First-principles data

Calculations on Cr2PoTe2 (C2/c, No. 15) with DFT (r2SCAN) yield a self-consistent r2SCAN anisotropy field of 11.9 T, a self-consistent magnetic hardness factor κ at the r2SCAN level of 3.33, an upper bound on (BH)_max from self-consistent r2SCAN of 57 kJ/m³ and a magnetization μ_0M (r2SCAN) of 0.53 T. Calculations on FeIrGa (Pnma, No. 62) with DFT (r2SCAN) yield a self-consistent r2SCAN anisotropy field of 15.4 T, a self-consistent magnetic hardness factor κ at the r2SCAN level of 2.84, an upper bound on (BH)_max from self-consistent r2SCAN of 179 kJ/m³ and a magnetization μ_0M (r2SCAN) of 0.95 T. Calculations on Fe18C5 (P312, No. 149) with DFT (r2SCAN) yield a self-consistent r2SCAN anisotropy field of 1.9 T, a self-consistent magnetic hardness factor κ at the r2SCAN level of 0.68, an upper bound on (BH)_max from self-consistent r2SCAN of 890 kJ/m³ and a magnetization μ_0M (r2SCAN) of 2.11 T. Calculations on Fe2OsAl (P42/mmc, No. 131) with DFT (r2SCAN) yield a self-consistent r2SCAN anisotropy field of -6.2 T, a self-consistent magnetic hardness factor κ at the r2SCAN level of 0.00, an upper bound on (BH)_max from self-consistent r2SCAN of 0 kJ/m³ and a magnetization μ_0M (r2SCAN) of 1.33 T. With DFT (r2SCAN), we obtain for TaFe7C (Cmmm, No. 65) a self-consistent r2SCAN anisotropy field of 1.7 T, a self-consistent magnetic hardness factor κ at the r2SCAN level of 0.69, an upper bound on (BH)_max from self-consistent r2SCAN of 655 kJ/m³ and a magnetization μ_0M (r2SCAN) of 1.81 T. Calculations on ZrFe4P2 (P42/mnm) with DFT (r2SCAN) yield a self-consistent r2SCAN anisotropy field of 2.3 T, a self-consistent magnetic hardness factor κ at the r2SCAN level of 0.97, an upper bound on (BH)_max from self-consistent r2SCAN of 297 kJ/m³ and a magnetization μ_0M (r2SCAN) of 1.22 T. With DFT (r2SCAN), we obtain for Fe7IrO12 (R3, No. 146) a self-consistent r2SCAN anisotropy field of 19.7 T, a self-consistent magnetic hardness factor κ at the r2SCAN level of 5.89, an upper bound on (BH)_max from self-consistent r2SCAN of 16 kJ/m³ and a magnetization μ_0M (r2SCAN) of 0.28 T. Calculations on Fe4CoPd6Pt7 (Amm2, No. 38) with DFT (r2SCAN) yield a self-consistent r2SCAN anisotropy field of 2.9 T and a self-consistent magnetic hardness factor κ at the r2SCAN level of 1.26.